Computed values

Within DFT (LDA), γ-molybdenum monocarbide (P6̄m2) is found to have a net magnetic moment of 0.00 μB/atom. CuAl₂PN₄ (I4̄2m) was studied in DD-r2SCANH with spin-orbit coupling, where its calculated band gap equals 3.55 eV. Within DFT-r2SCAN, SiO(SO₄) (C2/c) is found to have a net magnetic moment of 0.00 μB/atom. La₃Si (Cmcm) was studied in DFT-r2SCAN, where its shear modulus equals 23 GPa and its Young's modulus equals 57 GPa. Bi7RuO8(NO3)8 (P2) was studied in r2SCAN+rVV10, where its density equals 6.25 g/cm³, its energy above competing phases equals 60 meV/atom and its cohesive energy equals 3.96 eV/atom. Within r2SCAN+U, Mo₇Si₁₆AsO₄₈ (P2) is found to have a shear modulus of 69 GPa and a Young's modulus of 173 GPa. MgSiN2 (Pmc21) was studied in HSE06 with spin-orbit coupling where it matters, over all directions, where its mean electron effective mass equals 0.39 m_e. Within DFT-r2SCAN, Ir5Zn2SiB2 (P4/mbm) is found to have a volume of 12.4 Å³/atom. Ca₁₅Ge₉O₃₂ (P1) was studied in DFT-r2SCAN, where its shear modulus equals 43 GPa and its Young's modulus equals 110 GPa. η-Zr₃V₃N was studied in a learned potential, on slabs that it relaxed and DFT didn't, where its mean surface energy of the equilibrium shape, from slabs that a learned potential relaxed and DFT didn't equals 2.38 J/m², its share of the equilibrium shape on its main form of face, from slabs that a learned potential relaxed and DFT didn't equals 44 %, its flatness of the equilibrium shape, from slabs that a learned potential relaxed and DFT didn't equals 1, its elongation of the equilibrium shape, from slabs that a learned potential relaxed and DFT didn't equals 1 and its sphericity of the equilibrium shape, from slabs that a learned potential relaxed and DFT didn't equals 0.96. VO₂(IO₃) (Pc) was studied in r2SCAN+D4, where its density equals 4.49 g/cm³. Ta₆V₁₃WS₃₈ (P3̄) was studied in DFT-r2SCAN (remark: the magnetic order is undecided), where its net magnetic moment equals 0.00 μB/atom. strontium zinc oxide (SrZnO₂) (Pnma) was studied in DFT-r2SCAN, where its density equals 5.58 g/cm³, its energy above competing phases equals -13 meV/atom and its cohesive energy equals 4.54 eV/atom. Within DFT-r2SCAN, a La₂Ir₅Ga₂(011̄11) slab (R3̄m) is found to have an adsorption energy of whole N2 in r2SCAN of -0.74 eV. Within DFT-r2SCAN, MgZnO₂ (Pna2₁) is found to have a volume of 11.8 Å³/atom. Cr₃Nb₉S₁₆ (C2/m) was studied in DFT-r2SCAN (remark: the magnetic order is undecided), where its net magnetic moment equals 0.00 μB/atom.